Compound	Space group	System	Method	Result
TbCu4In	F-43m	Sc substituting for Tb, 1 in 4	PBEsol	unit cell dimension a 7.095 angstrom; ⟨d_NN⟩ (dopant site, 16-fold coordination) 2.937 angstrom; lattice volume change on a per-atom basis -1.629 %
trigonal sodium hexafluorozirconate	P-31m, No. 162	-	DD-r²SCANH	calculated widest band gap in the vicinity of the Fermi level 13.59 eV; calculated E_gap (HOMO-LUMO) 13.59 eV
hexagonal RuY6Sb2	P-62m, No. 189	-	vdW-DF	density of electronic states g(E) within roughly 0.4 eV on either side of the Fermi level 1.035 states/eV per atom
orthorhombic MgSrGe	Pnma, No. 62	(001) face, 16.9 Å thick	r2SCAN	surface energy per unit area 0.77 J/m²